Simulation summary

Within r2SCAN+rVV10, vanadium(IV) sulfide (R-3m, rhombohedral) is found to have a V magnetic moment of 1.03 μB and a S magnetic moment of -0.10 μB. Within r²SCAN, Y5Sc4 (I4/mmm, tetragonal) is found to have a Sc magnetic moment of 0.37 μB. Within r²SCAN, YSc2S (R3m) is found to have an Y magnetic moment of 0.34 μB. Within r2SCAN+U, Rb3Ag2NiF9 (P-3m1, trigonal) is found to have an Ag magnetic moment of 0.53 μB and a Ni magnetic moment of -1.63 μB. Within r²SCAN, ZnPtAsO6 (P-31c, trigonal) is found to have a Pt magnetic moment of 0.22 μB and an O magnetic moment of 0.11 μB. Within r²SCAN, CoPd6Pt (C2/m, monoclinic) is found to have a Co magnetic moment of 2.36 μB and a Pt magnetic moment of 0.40 μB. Ag2MnTeO6 (R3, rhombohedral) was studied in r2SCAN+U, where its Mn magnetic moment equals 2.69 μB. Within r2SCAN+U, litidionite (KNaCuSi4O10) is found to have a Cu magnetic moment of 0.75 μB.